Nb2AuC [R-3m] / DFT (r2SCAN) / cell parameter a: 3.165 Å / c-axis length: 20.79 Å
cubic FrCrN2 [Fd-3m, no. 227], Ta_Cr, 1 out of 8 / DFT (r2SCAN) / cell parameter a: 8.304 Å / average nearest-neighbor distance at the 4-coordinate dopant site: 1.930 Å / relative change in volume per atom: 3.121 %
tetragonal Pd5Ni2 [I4/mmm, no. 139], Al_Ni, 1 out of 10 / DFT (PBEsol) / cell parameter a: 2.701 Å / c-axis length: 25.87 Å / average nearest-neighbor distance at the 12-coordinate dopant site: 2.574 Å / relative change in volume per atom: 0.390 %
monoclinic N5S5Cl [C2/c, no. 15], As_N (site 1 of 3), 1 out of 20 / r2SCAN+D3(BJ) / cell parameter a: 8.082 Å / lattice parameter b: 14.25 Å / c-axis length: 7.155 Å / average nearest-neighbor distance at the 2-coordinate dopant site: 2.188 Å / relative change in volume per atom: 1.922 %